Calculated properties

- Al_Hf at the 180° domain wall on (010) in polar orthorhombic Hf$_{0.5}$Zr$_{0.5}$O$_2$ (space group Pca2_1), with the tetragonal pattern kept and the polar layers in register, cations ordered in planes that alternate along c, at -1% biaxial strain across the polar axis, charge -1, defect at (0, 0, 0) of the non-polar parent's cell, one defect per 53 Å² of wall: LDA on r2SCAN+rVV10 geometries (remark: not checked against measurements; the wall slides freely from some places; the wall is held partway through a step, so it depends on the defects' spacing; uncorrected for its images' field, which can attract the wall) defect-to-DW binding energy (positive means attraction) 0.447 eV
- a-GeSe$_2$, one HCl molecule: r2SCAN on r2SCAN+rVV10 geometries (remark: not checked against measurements; a learned potential made the glass; in some cells counted from a lower form of the glass) binding energy at the deepest site in the host (free gas as zero, negative if bound, median across 5 cells) -0.21 eV
- GaN(10-10), with one NH2 on each top Ga and one H on each top N, after replacing 6.1 NH2 per nm² by F, reaction NH2(surface) + 1/2 F2(g) → F(surface) + 1/2 N2(g) + H2(g), 0.99 nm² cell: r2SCAN+rVV10 (remark: not checked against measurements) integral reaction energy at this coverage, averaged from zero coverage -2.55 eV
- hexagonal hafnium diboride (space group P6/mmm), Ag impurity, rich limits set by the pure elements or spontaneous vacancies, ignoring other compounds: PBEsol on r2SCAN geometries (remark: not checked against measurements; may not be converged with the cell's size; this route is in doubt) equilibrium E$_a$ for interstitial diffusion from the ground-state site, Hf-rich 10.20 eV, equilibrium E$_a$ for interstitial diffusion from the ground-state site, B-rich 11.67 eV
- nonpolar orthorhombic Pbcn polymorph of HfO$_2$ at an Sn cation fraction of 6.25%, clamped to the polar phase's (001) plane at +2% biaxial strain, in its own lowest orientation, one quasi-random Hf30Sn2O64 cell: r2SCAN+rVV10 mean Bader charge on Sn atoms 2.59 e, mean Bader charge on Hf atoms 2.75 e, mean Bader charge on O atoms -1.37 e
- reaction Ru(hfac)2(CO)2* → Ru(hfac)(CO)2* + hfac* on Ru(0001) precovered with 5.0 H per nm², 1.59 nm² cell, hfac: hexafluoroacetylacetonate: harmonic transition-state theory on r2SCAN+rVV10//rev-vdW-DF2 (remark: the same calculation in rev-vdW-DF2 missed its lab check on clean surfaces' barriers; the search may have missed a lower arrangement of the layer; DFT didn't follow the whole path; may be too fast, as any rise to the separated fragments isn't counted) log10 of the rate constant of the forward reaction in s⁻¹ at 200 °C 4.8, log10 of the rate constant of the forward reaction in s⁻¹ at 300 °C 6.4, log10 of the rate constant of the forward reaction in s⁻¹ at 400 °C 7.6
- clean monoclinic ZrO$_2$(001) substrate after OH adsorption, coverage 0.93 per nm², intact: HSE06-D3//r2SCAN+rVV10 (remark: not checked against measurements; the surface is metastable, as it has a lower form; a bond of the surface opens) adsorption energy (negative if bound) -2.37 eV
- an extra He atom in amorphous Ru50Ta50, mean over cells, without zero-point energy: RPBE on rescaled r2SCAN geometries (remark: not checked against measurements; a site's energy may be too low, if the glass itself settled; a learned potential made the glass) lowest solution energy per atom vs. He gas 2.78 eV
- shorted FeCAP made of (001)-oriented Pca21 Hf$_{0.5}$Zr$_{0.5}$O$_2$ and W(110) electrodes, 8 cation planes thick, ordered alloy, bcc W strained to fit the film, abrupt single-domain model, polarization counted from cubic fluorite, with Ti in place of all the outermost cations at its top interface, polarized toward the top interface: PBEsol on r2SCAN+rVV10 geometries (remark: not checked against measurements) out-of-plane E-field in the film (negative if depolarizing) 3.0 MV/cm
- GaP (space group F-43m) doped with 7.7×10²⁰ cm⁻³ In occupying 3.12% of the Ga sublattice, periodic array of neutral dopants, at the undoped r2SCAN lattice, no spin-orbit coupling: TASK on r2SCAN geometries (remark: not checked against measurements) number of free carriers each dopant contributes to the host bands 0.00
- hydroxylated (0001) surface of hexagonal La$_2$O$_3$ with 10.0 OH groups per nm², surface O atom (bonded to H and 2 La, and to C of the adsorbate; 0.3 Å above the adsorbate-free surface's top heavy atom) beside intact adsorbed acetic acid, coverage 0.83 per nm²: r2SCAN+rVV10 (remark: one of several forms of this termination; the surface is metastable, as it has a lower form; at best metastable, as a reacted form is lower; a bond of the surface opens) internuclear distance of the oxygen-hydrogen bond 0.96 Å, O-La bond length (min) 2.73 Å, length of the longest oxygen–lanthanum bond 2.79 Å, surface–adsorbate O–C bond length 1.54 Å
- hafnium zirconate (space group P2$_1$), Gd$_{Hf}$ defect, an ordered alloy: DD-RSH-CAM distance between Gd and its nearest neighbor O in the +1 charge state 2.16 Å, displacement of Gd from the lattice site in charge state +1 0.13 Å, distance between Gd and its nearest neighbor O in the -1 charge state 2.19 Å, displacement of Gd from the lattice site in charge state -1 0.07 Å
- 4H-SiC (space group P63mc), Ga on Si's site next to vanadium (V, which isn't a vacancy) on Si's site, 4H polytype, charge 0, on the Si site with 4 C at 1.89 to 1.90 Å and the Si site with 4 C at 1.88 to 1.89 Å: DFT (r2SCAN) (remark: such values missed their lab check) initial-state Si 2p core-level binding energy shift relative to the pristine crystal, averaged over 2 atoms at 4.1 Å from the defect center (lower value of 2 inequivalent site types at that distance) -0.18 eV, initial-state Si 2p core-level binding energy shift relative to the pristine crystal, averaged over 2 atoms at 4.1 Å from the defect center (higher value of 2 inequivalent site types at that distance) 0.18 eV, defect-induced change in the 1s binding energy of one carbon atom 4.5 Å from the center of the defect (initial-state model, relative to the perfect crystal) 0.20 eV, defect-induced change in the 2p binding energy of one silicon atom 4.6 Å from the center of the defect (initial-state model, relative to the perfect crystal) 0.16 eV
- non-crystalline Ga-Zn oxide of metal composition Ga:Zn = 1:1, O atom (bonded to 2 Ga and 1 Zn; 3.21 Å from the defect) at an O vacancy holding two H (charge +2; as one H on metal and a hydroxyl; the missing O was bonded to 1 Ga and 2 Zn; nearest metals Ga at 1.7 Å, Zn at 2.1 Å, Zn at 2.1 Å, Zn at 2.9 Å and Zn at 3.8 Å): DFT (r2SCAN) (remark: such values missed their lab check; a learned potential made the glass) ¹⁷O QCC (C_Q) 4.78 MHz, EFG asymmetry parameter η 0.28
- bare W(110) plus 14.2 F/nm², one impact of a neutral 15 eV Ar atom, incident along the normal, aimed at a point 0.1 Å from the highest atom, which is F, on a line that passes 0.08 Å from F 1.6 Å above the top and 1.37 Å from W at the top, slab at 0 K, depths below the host's highest atom, negative above it: r2SCAN molecular dynamics (remark: one trajectory, not a mean) substrate kinetic energy E$_k$ at 75.9 fs 5.72 eV, substrate kinetic energy E$_k$ at 92.2 fs 4.74 eV, substrate kinetic energy E$_k$ at 134.7 fs 3.90 eV
- non-crystalline Ga-Zn oxide of metal composition Ga:Zn = 1:2, O atom (bonded to 2 Ga and 2 Zn; 3.07 Å from the defect) at interstitial H (charge +1; as a hydroxyl; nearest metals Zn at 2.4 Å, Ga at 2.4 Å, Zn at 2.5 Å, Zn at 2.7 Å and Ga at 2.9 Å): DFT (r2SCAN) (remark: such values missed their lab check; a learned potential made the glass) ¹⁷O QCC (C_Q) 2.86 MHz, EFG asymmetry parameter η 0.83
- joint attack of aqueous H$_3$PO$_4$ and H$_3$O⁺ on cluster-modeled low-k organosilicate (Si(CH$_3$)$_2$(OH)-OSi(OH)$_3$) with Si-O bond rupture, 3 further explicit waters, etchant at 1 mol/L, its parts already together, associative path: r2SCAN-D4/SMD//B3LYP-D4 (remark: this method missed its lab check; the change with temperature is unreliable) log10 k (Eyring, per bond, k in s⁻¹, 80 °C, 1 M preassociated etchant) -2.9, log10 k (Eyring, per bond, k in s⁻¹, 160 °C, 1 M preassociated etchant) -1.9
- initially bare cubic TaN(100), then modified (N replaced by O: 7.8 per nm²), recoil ejection of O from the surface, kick along the outward normal to the O atom, which has 2 O-Ta bonds to the surface and is outermost, 0.77 nm² cell at 0 K: r2SCAN molecular dynamics (remark: not checked against measurements) estimated final outward KE of ejected O following a recoil of 9.367 eV 0.37 eV, estimated final outward KE of ejected O following a recoil of 12.5 eV 3.54 eV
- Ca/Nb co-doped rocksalt GaN with 8.33% Ca and 4.17% Nb on the cation sites, stress-free, one quasi-random Ga42Ca4Nb2N48 cell: r2SCAN+rVV10 effective coordination number of N 5.6, average first-shell bond length of N 2.118 Å
- clean Si(100)-p(2×2) with buckled dimers, one impact of a neutral 50 eV Xe atom, incident along the normal, aimed at a point 0.1 Å from the highest Si atom, on a line that passes 0.10 Å from Si at the top and 1.82 Å from Si 1.4 Å below the top, slab at 0 K, at the moment of the greatest force on the projectile: RPBE on r2SCAN geometries (remark: not checked against measurements; one trajectory, not a mean) potential energy U, with U = 0 for the slab at rest and the projectile infinitely far away 8.89 eV
- wurtzite AlN (space group P63mc), B on Al's site next to Li on Al's site, charge -2, C1 symmetry, atom: the defect's B, with 4 N as neighbours: DFT (r2SCAN) highest single-atom vibrational wavenumber with all other atoms frozen 734 cm^-1, single-atom vibrational frequency along the axis of intermediate stiffness with all other atoms frozen 573 cm^-1, single-atom vibrational frequency in the softest direction with all other atoms frozen 524 cm^-1
- the transition state of the gas-phase abstraction Si(CH3)3(N(CH3)2) + NH2 → Si(CH2)(CH3)2(N(CH3)2) + NH3, doublet path: ωB97X-D3(BJ) unsigned imaginary frequency ν$_i$ 1772 cm^-1, sum of Hirshfeld charges on the atoms of the first reactant 0.06 e, α minus β electron population on the first reactant's atoms 0.47
- aqueous SiF$_3$-OSiH$_3$ + H$_3$PO$_4$ reaction (Si–O cleavage, SiO$_2$ cluster model), 6 further explicit waters, etchant at 1 mol/L, associative path: r2SCAN-D4/SMD//B3LYP-D4 (remark: this method missed its lab check) reactant-complex free energy at 25 °C, referenced to the free reactants 30.5 kJ mol⁻¹, activation free energy from the separated reactants to the first transition state (Si–O bond formation) at 25 °C 37.7 kJ mol⁻¹, G(first intermediate, adduct) − G(separated reactants) at 25 °C 5.2 kJ mol⁻¹, ΔG$_{TS2}$ relative to the free reactants (Si-O bond forming, T = 25 °C) 23.0 kJ mol⁻¹, free energy of intermediate 2 (an adduct) with respect to the isolated reactants at 25 °C -1.4 kJ mol⁻¹, relative free energy of TS3 (3 H transfers, 25 °C, isolated reactants = 0) 9.6 kJ mol⁻¹
- H$_3$PO$_4$-mediated Si-O bond rupture of Si((CH$_2$)$_3$NH$_2$)(OH)$_2$-OSiH$_3$ in aqueous solution, a cluster model of a low-dielectric-constant film or silane monolayer, 3 further explicit waters, etchant at 1 mol/L, associative path: PBE0-D3(BJ)/SMD//B3LYP-D4 (remark: this method missed its lab check; the change with temperature is unreliable) base-10 logarithm of the per-bond Eyring rate in s⁻¹ at 80 °C and an etchant concentration of 1 mol L⁻¹ 4.2, base-10 logarithm of the per-bond Eyring rate in s⁻¹ at 160 °C and an etchant concentration of 1 mol L⁻¹ 5.6